First-principles data

Crystal & Case & Theory & Remark & Result \\
\hline
reaction Ru(Me-amd)2(CO)* → Ru(Me-amd)2* + CO* on Ru(10-15) & Me-amd: N,N'-dimethylacetamidinate & harmonic transition-state theory on rev-vdW-DF2 & this method missed its lab check on barriers; an earlier saddle may be higher & log10 of the forward rate constant in s⁻¹ at 200 °C 13.0; log10 of the forward rate constant in s⁻¹ at 300 °C 13.1; log10 of the forward rate constant in s⁻¹ at 400 °C 13.1; log10(k$_{rev}$/s⁻¹) at 300 °C, per site at unit coverages 9.6 \\
cyclo[C(CH$_{3}$)N(CH$_{3}$)SiHN(CH$_{3}$)]* + * → cyclo[C(CH$_{3}$)N(CH$_{3}$)SiN(CH$_{3}$)]* + H* over Ir(111) & - & harmonic transition-state theory on rev-vdW-DF2 & this method missed its lab check on barriers & log10 of the forward rate constant in s⁻¹ at 200 °C 2.3; log10 of the forward rate constant in s⁻¹ at 300 °C 4.2; log10 of the forward rate constant in s⁻¹ at 400 °C 5.6; log10(k$_{rev}$/s⁻¹) at 300 °C, per site at unit coverages 5.3 \\
reaction CHCHC(C)O* + O* → CCHC(C)O* + OH* on the Mo(321) surface & - & harmonic transition-state theory on rev-vdW-DF2 & this method missed its lab check on barriers & lg(k$_{f}$/s⁻¹) at 200 °C, site-normalised, unit coverages 0.8; lg(k$_{f}$/s⁻¹) at 300 °C, site-normalised, unit coverages 3.0; lg(k$_{f}$/s⁻¹) at 400 °C, site-normalised, unit coverages 4.5; log10(k$_{rev}$/s⁻¹) at 300 °C, per site at unit coverages 6.6 \\
reaction RhCl(CO)$_{2}$* + B* → Rh(CO)$_{2}$* + BCl* on the Rh(111) surface & - & harmonic transition-state theory on rev-vdW-DF2 & this method missed its lab check on barriers & lg(k$_{f}$/s⁻¹) at 200 °C, site-normalised, unit coverages 8.4; lg(k$_{f}$/s⁻¹) at 300 °C, site-normalised, unit coverages 9.2; lg(k$_{f}$/s⁻¹) at 400 °C, site-normalised, unit coverages 9.7; log10(k$_{rev}$/s⁻¹) at 300 °C, per site at unit coverages 4.9 \\
the reaction Ru(PF3)* → Ru* + PF3* on Ru/Si-terminated CsCl-type RuSi(110) & - & harmonic transition-state theory on r2SCAN+rVV10//rev-vdW-DF2 & the same calculation in rev-vdW-DF2 missed its lab check on barriers; the saddle has no imaginary mode on a rigid slab; the surface itself rearranges; an earlier saddle may be higher & log10 of the forward rate constant in s⁻¹ at 200 °C 2.6; log10 of the forward rate constant in s⁻¹ at 300 °C 4.2; log10 of the forward rate constant in s⁻¹ at 400 °C 5.4; log10(k$_{rev}$/s⁻¹) at 300 °C, per site at unit coverages 3.7 \\
reaction tmm* → CH2C(CH)CH2* + H* on Mo/N-terminated β-Mo2N(001) & tmm: trimethylenemethane & harmonic transition-state theory on optB88-vdW//rev-vdW-DF2 & the same calculation in rev-vdW-DF2 missed its lab check on barriers; the program warned about an electronic state & log10 of the forward rate constant in s⁻¹ at 200 °C 7.0; log10 of the forward rate constant in s⁻¹ at 300 °C 8.0; log10 of the forward rate constant in s⁻¹ at 400 °C 8.7; log10(k$_{rev}$/s⁻¹) at 300 °C, per site at unit coverages 7.2 \\
decomposition of adsorbed Al(iPr-amd)(C$_{2}$H$_{5}$)$_{2}$ to adsorbed Al(C$_{2}$H$_{5}$)$_{2}$ and adsorbed N,N'-diisopropylacetamidinate on the CoAl(110) surface terminated by both aluminum and cobalt & iPr-amd: N,N'-diisopropylacetamidinate & harmonic transition-state theory on r2SCAN+rVV10//rev-vdW-DF2 & the same calculation in rev-vdW-DF2 missed its lab check on barriers; the slab's lower magnetic state isn't used & log10 of the forward rate constant in s⁻¹ at 200 °C 12.5; log10 of the forward rate constant in s⁻¹ at 300 °C 12.6; log10 of the forward rate constant in s⁻¹ at 400 °C 12.7; log10(k$_{rev}$/s⁻¹) at 300 °C, per site at unit coverages 7.1; reactive sticking coefficient at 300 °C (log10) 0.0 \\
reaction Mo(CO)6* → Mo(CO)5* + CO* on Si-terminated tetragonal MoSi2(112) precovered with 2.4 Cl per nm² & 1.65 nm² cell & harmonic transition-state theory on rev-vdW-DF2 & this method missed its lab check on clean surfaces' barriers & log10 of the forward rate constant in s⁻¹ at 200 °C 4.2; log10 of the forward rate constant in s⁻¹ at 300 °C 5.3; log10 of the forward rate constant in s⁻¹ at 400 °C 6.0; log10(k$_{rev}$/s⁻¹) at 300 °C, per site at unit coverages 0.2; log10 of the probability of reaction per impinging gas molecule at 300 °C, provided the layer does not block it -7.5 \\
the reaction SiH3Br* → SiH2Br* + H* on Si-terminated C49-TiSi2(021) (axes a < c < b) & - & harmonic transition-state theory on RPBE//rev-vdW-DF2 & the saddle has no imaginary mode on a rigid slab; the reactant is unbound in this method, so this means little & log10 of the forward rate constant in s⁻¹ at 200 °C 11.6; log10 of the forward rate constant in s⁻¹ at 300 °C 11.7; log10 of the forward rate constant in s⁻¹ at 400 °C 11.8 \\
the reaction RuCl4* + Al* → RuCl3* + AlCl* on Al-terminated RuAl(100) & - & harmonic transition-state theory on rev-vdW-DF2 & this method missed its lab check on barriers; the saddle is only one stage's, and another may be higher; DFT didn't follow the whole path & lg(k$_{f}$/s⁻¹) at 200 °C, site-normalised, unit coverages 8.4; lg(k$_{f}$/s⁻¹) at 300 °C, site-normalised, unit coverages 9.2; lg(k$_{f}$/s⁻¹) at 400 °C, site-normalised, unit coverages 9.7 \\
reaction N2* → 2 N* on Ni-terminated δ-Ni2Si(100) (axes b < a < c) & - & harmonic transition-state theory on r2SCAN+rVV10//rev-vdW-DF2 & the same calculation in rev-vdW-DF2 missed its lab check on barriers; a much lower path may exist & log10 of the forward rate constant in s⁻¹ at 200 °C -15.1; log10 of the forward rate constant in s⁻¹ at 300 °C -10.5; log10 of the forward rate constant in s⁻¹ at 400 °C -7.3; log10(k$_{rev}$/s⁻¹) at 300 °C, per site at unit coverages -1.6; reactive sticking coefficient at 300 °C (log10) -17.1 \\